| formula | functional | remark | result |
|---|---|---|---|
| I4/mmm TaNi2(001) on Pnma LaGaO3(100) | r²SCAN+rVV10 with HSE06 band edges | this method failed a lab check: a barrier's change between two metals on one substrate | electron Schottky barrier 1.87 eV; hole Schottky barrier 3.63 eV |
| rhombohedral GeSb2Te4 (0001)/hexagonal Na3As (0001) stack | r²SCAN+rVV10 with HSE06 band edges | - | valence band offset of GeSb2Te4 with respect to Na3As -0.0962 eV; conduction band offset of GeSb2Te4 with respect to Na3As -0.585 eV |
| cubic Laves phase PrMg2 (110) with a body-centered cubic Na (110) overlayer | r²SCAN+rVV10 | - | interface separation energy 0.950 J/m^2; shortest interatomic distance across the interface 3.15 Å; ΔΦ (Na relative to PrMg2) -0.636 eV |
| hexagonal Sr (0001) with a hexagonal NiSb (10-11) overlayer | r²SCAN+rVV10 | - | interface separation energy 2.14 J/m^2; shortest interatomic distance across the interface 2.77 Å; ΔΦ (NiSb relative to Sr) 1.63 eV |